Calculated properties

crystal  symmetry  functional  cohesive energy per unit volume (AFQMC) [eV/Å³]
Be1 C1 N2  Pbcm  derived from r2SCAN and from AFQMC on cohesion (with the RPA's size correction)  0.618